{"compound": "F4 H10 Ni12 O16 Zn1", "space_group": "C2/m", "system": "face: (3 1 2)", "method": "r2SCAN+U, with faces that a learned potential relaxed and DFT didn't", "formation energy of a 5 nm particle, from slabs that a learned potential relaxed and DFT didn't [eV per atom]": -1.319}